Simulation summary

reaction TiCp2(NH)* → TiCp(NH)* + (Cp)* on N/Ti-terminated TiN(100) by r2SCAN+rVV10//rev-vdW-DF2 (remark: the same calculation in rev-vdW-DF2 missed its lab check) → transition-state energy relative to the adsorbed reactant 0.26 eV
zinc-blende InP (F-43m), Be on In's site next to N on P's site, charge +2, Cs symmetry, local vibrational mode: the 6th highest of 9 found about its light atoms, in a phonon gap by r2SCAN → greater of the fractional contributions to the mode kinetic energy from the 2 P neighbours 2.16 Å away from the Be of the defect 0.15, squared amplitude of the normalised mass-weighted eigenvector on a P atom 2.16 Å from the defect Be, smaller of 2 such values 0.15, KE(defect Be)/KE(mode) 0.12, fraction of the mode's kinetic energy on a nearby P atom (largest contribution among 3 such atoms) 0.09, squared amplitude of the normalised mass-weighted eigenvector on a nearby P atom (2nd largest value among 3 such atoms) 0.08, normalised kinetic energy distribution (KED) weight of the P atom contributing 3rd most to the mode out of 3 nearby 0.07
amorphous Ru$_{50}$Ti$_{50}$ with one Ru atom replaced by In, mean across local environments, one per site by r2SCAN (remark: not checked against measurements; a learned potential made the glass) → substitution energy with bulk In and bulk Ru as reference states 0.66 eV
4H-SiC, Si-site Tc (TcSi), 4H polytype, charge -1, on the Si site with 4 C at 1.89 to 1.90 Å, atom: Si with 4 C at 1.83 to 1.90 Å, 3.1 Å from the defect by PBEsol ΔSCF on r2SCAN geometries (remark: such values missed their lab check; the frozen core may make Si's shifts 10 to 20% too large) → Si 2p core-level shift relative to the same site in the perfect crystal -0.58 eV, Si 2p binding energy minus its site-averaged value in the defect-free lattice -0.60 eV
Mo$_3$Si (No. 223), W impurity, chemical potentials bounded by the elemental phases or spontaneous vacancy formation, competing compounds not considered by RPBE on r2SCAN geometries (remark: not checked against measurements) → equilibrium interstitial diffusion activation energy Q in the Mo-rich limit, measured from its lowest-energy site 8.33 eV, equilibrium interstitial diffusion activation energy Q in the Si-rich limit, measured from its lowest-energy site 8.74 eV
non-crystalline In–Ga–Zn oxide with [In]:[Ga]:[Zn] = 1:4:1, O atom (neighbours Ga at 1.87 Å (which has 5 O), In at 2.06 Å (5 O), In at 2.13 Å (6 O); 2.66 Å from the defect) at an O vacancy holding one H (charge -1; as H on metal; the missing O was bonded to 2 Ga and 1 Zn; nearest metals Zn at 1.6 Å, Ga at 1.7 Å, Ga at 1.9 Å, Ga at 3.2 Å and Ga at 3.2 Å) by LAK ΔSCF on r2SCAN geometries (remark: not checked against measurements; a learned potential made the glass; metals trap two of the electrons, and in HSE06 such forms are almost never as stable as charge +1; without the cell's charged background, about 0.2 eV higher per unit of positive charge) → O 1s core-level binding energy shift relative to the O average in the defect-free film -0.80 eV
H loss from cyclic CH$_2$CH$_2$CH$_2$CHCH* to cyclic CH$_2$CH$_2$CHCHCH* and adsorbed H on Al-terminated Ni$_2$Al$_3$(10$\bar{1}$1) by rev-vdW-DF2 (remark: not checked against measurements) → Δ$_r$E for separately adsorbed species -0.03 eV
clean GaAs(110) with its in-plane lattice constants changed by +3.0%, neutral Si atom on Ga's site, slab model with a 1.44 nm² lateral cell by r2SCAN+rVV10 (remark: includes a rearrangement of the surface) → average bond length between Si in the third atomic layer and its host neighbors 2.42 Å
ZrSiO$_4$ (No. 141), Zr-site La next to O-site F (LaZr–FO), charge +1, spin 1/2, about C1 symmetry, nucleus: La with 7 O at 2.25 to 2.46 Å and 1 F at 2.41 Å, part of the defect, 4.87 Å from the atom with the most spin by r2SCAN on HSE06 geometries (remark: the defect's images may have set the spin's place) → site spin magnetisation (Voronoi-cell integration) 0.005 electrons
α-Ga$_2$O$_3$ (R-3c) doped with F on 4.17% of the O sites (2.6×10²¹ cm⁻³), neutral dopants in a periodic supercell, undoped r2SCAN lattice parameters, without SOC by r2SCAN (remark: not checked against measurements) → free-electron-to-donor ratio n/N$_D$ 1
the aqueous cleavage of the Si-O bond of Si(OSiH3)F2-OSiH3 (a cluster model of SiO2) by H3PO4, 2 further explicit waters, etchant at 1 mol/L, an alternative to the lowest path found, associative path by ωB97M-V/SMD//B3LYP-D4 (remark: this method missed its lab check) → overall free-energy barrier ΔG‡ (25 °C, largest climb from the reactants or any earlier minimum) 67.9 kJ mol⁻¹
gas-phase dissociation NiH(dmamp)⁻ → Ni(dmamp)⁻ + H, dmamp: 1-dimethylamino-2-methyl-2-propoxo by ωB97M-V//ωB97X-D3(BJ) (remark: not checked against measurements; a ground state's spin is unsure) → reaction energy for dissociation at 0 K 3.45 eV
amorphous indium-gallium oxide (2:1 In:Ga), O atom (bonded to 2 In and 1 Ga; 2.45 Å from the defect) at interstitial H (charge -1; as a hydroxyl; nearest metals Ga at 2.6 Å, In at 2.7 Å, In at 2.7 Å, In at 2.8 Å and Ga at 3.0 Å) by r2SCAN (remark: not checked against measurements; a learned potential made the glass; it may ionize in a larger cell; metals trap two of the electrons, and in HSE06 such forms are almost never as stable as charge +1; without the cell's charged background, about 0.2 eV higher per unit of positive charge; with the core hole its sign may differ) → O 1s BE shift (initial state only) vs. mean O BE of the defect-free film -0.24 eV, ΔE$_B$(O 1s, initial state) with respect to the same site in the defect-free cell 0.01 eV
reaction SiCl4* → SiCl3* + Cl* on Si-terminated tetragonal MoSi2(112) precovered with 3.6 (Cp) per nm², slab area 1.65 × 10⁻¹⁴ cm² per cell by harmonic transition-state theory on RPBE//rev-vdW-DF2 (remark: the barrier may be too high, as the path starts above the reactants' lowest state; the layer rearranges into a higher form than its reference, and a lower one may exist; the search may have missed a lower arrangement of the layer; the saddle is mainly another motion than the bond's breaking; may be too fast, as any rise to the separated fragments isn't counted; the reactant is unbound in this method, so this means little) → log10 k$_f$(200 °C) in s⁻¹ -33.9, log10 k$_f$(300 °C) in s⁻¹ -25.9, log10 k$_f$(400 °C) in s⁻¹ -20.3
OH-terminated amorphous SiO$_2$ (4.1 OH nm⁻²), band of the symmetric C-H stretch of CH2 bonded to C and N (the lower in wavenumber of 2 such; one mode per cell) at the reacting site before the step (O)2Hf(NEtMe)2* + H2O → (O)2Hf(NEtMe)(OH)* + HNEtMe (earlier: Hf(NEtMe)4 binds at O-H and loses NEtMe as HNEtMe, then the grafted group loses NEtMe as HNEtMe to another O-H), computational cell 1.5 nm² in area by PBEsol (remark: such values missed their lab check in r2SCAN+rVV10; one small patch, and a learned potential made the glass) → harmonic vibrational frequency 2855 cm^-1
HCOOH adsorbed on Si0.5Ge0.5(100), with OH on each dimer's Si and H on its Ge, on alternate sides of the row, coverage 0.82 per nm², intact by r2SCAN+rVV10 (remark: one random arrangement of the alloy) → shortest H-bond length, O-H···O, measured from the adsorbate's H to the acceptor O 1.63 Å, largest C-O bond length change upon adsorption -0.034 Å, largest O-H bond length change upon adsorption 0.031 Å, largest C-H bond length change upon adsorption 0.000 Å